Calculated properties

## PbBaO3 (space group Pm-3m), on the lattice of BaMoO3
HSE06 results
computed min. direct gap: 2.475 eV

## Y3LaO6 (space group R3), -0.5% biaxial strain in the (0001) plane
HSE06@PBE results
computed min. direct gap: 6.352 eV